DFT results

r²SCAN+rVV10 gives the reaction O-[C4H12NSi]* + Hf(NO3)4 → O-Hf(NO3)3* + [C4H12NSi]NO3 at a full inhibitor layer of bis(dimethylamino)dimethylsilane (bound by SiMe2(NMe2)2 + H* → SiC4H12N* + C2H7N; 2.1 per nm²) on OH-terminated amorphous SiO2 (4.1 OH nm⁻²) (surface cell area 1.45 nm²) (remark: one patch of a glass that a learned potential made; the slab has a lower form) a Bader net atomic charge of the reacting Si at the saddle point of 3.03 e and a Bader net atomic charge of the reacting Hf at the saddle point of 2.70 e.
PBEsol predicts that the band of the scissor of AsH2 bonded to Ge (one mode per cell) at the reacting site after the step AsH3(g) → AsH2* + H* (at neighbouring atoms of two dimers in one row (bare Ge and bare Ge)) on clean, 2×1-reconstructed (001) face of silicon (2.4 nm² surface cell) (remark: the product may have lower forms) has a harmonic frequency ω of 929 cm-1.
rev-vdW-DF2 predicts that CH2C(C)NCHC* → CHC(C)NCHC* + H* on Ni(111) (remark: this method missed its lab check) has an intrinsic activation energy of the surface step, from the adsorbed reactant of 0.65 eV.
B2GP-PLYP-D3(BJ)//ωB97X-D3(BJ) predicts that the gas-phase ion-pair formation e⁻ + SnCl2(NHMe2) → SnCl2⁻ + HNMe2⁺ + e⁻ (remark: not checked against measurements) has an Eth (thermochemical, 0 K) of 7.82 eV.